DFT results

compound; space group; system; functional; remark; total magnetic moment per atom [Bohr magnetons per atom]
Fe4Co; Fmmm; (010) surface, 7.9 Å film; optB88-vdW; -; 2.3
orthorhombic copper metagermanate; -; two-dimensional (2D) nanosheet, layer count 2; SCAN+rVV10; not the ground state; 0.2
Al2CuCo2 (110) surface; I4/mmm, tetragonal; 8.0 Å thick film; DFT (r2SCAN); -; 0.6
CsVI3; P63/mmc; (10-10) surface, 13.8 Å film; DFT (r2SCAN); not the ground state; 0.6
VTiO4; P21/m, monoclinic; -; LDA+U; -; 0.2
Ir2Sr2Ba2O9; P-3m1, trigonal; -; DFT (PBEsol); -; 0.3
AgV2O6; P-1, triclinic; -; TASK; -; 0.1
CuMn5Ge2; Amm2, orthorhombic; -; DFT (r2SCAN); -; 1.7
InPt2U2; P4/mbm, tetragonal; -; DFT-LDA; not the ground state; 0.6
Co3Cr; -; thin (0001)-oriented layer, thickness ~8 Å, Ni replacing the outermost Co atoms; DFT (PBEsol); doubtful; 0.3
V2Fe3S4; Cm; -; vdW-DF-cx; -; 0.4
Co3Si; -; thin (100)-oriented layer, thickness ~8 Å, Fe replacing the outermost Co atoms; DFT (PBEsol); doubtful: the cells may differ in a second way, such as a distortion that only some of them made, so their differences needn't come from the stated change; 1.2
In2CuMn; P4/mmm, tetragonal; -; AM05; -; 0.7
Pd3Fe (11-20) surface; R-3m, rhombohedral; 5.4 Å thick film; DFT (r2SCAN); -; 1.1
Ni5Pd (10-10) surface; P-62m, hexagonal; 11.3 Å thick film; DFT (r2SCAN); -; 0.7
NiCoMo2 (100) surface; I4/mmm, tetragonal; 3.7 Å thick film; DFT-LDA; -; 0.0
Ni2PdCo2; I4/mmm, tetragonal; -; DFT (PBEsol); -; 1.0
CsCo3O6; C2/m; (100) surface, 9.4 Å film; HISS; -; 0.2
hexagonal Gd2O2S; P-3m1; (11-20) surface, 7.6 Å film; DFT (PBEsol); -; 2.8
NbVO4; P-421m, tetragonal; -; DFT (PBEsol); -; 0.3
Mn4Ir2Rh4Pt2AlGa3; Fmm2; -; DFT (PBEsol); -; 1.1
NbHf2TiO8; Cmmm, orthorhombic; -; hybrid DFT (HSE06); -; 0.1
VTiZr3N5 (010) surface; Imm2, orthorhombic; 6.7 Å thick film; DFT (r2SCAN); not the ground state; 0.2
FeBaO6I (11-20) surface; P312, trigonal; 5.2 Å thick film; TASK; not the ground state; 0.3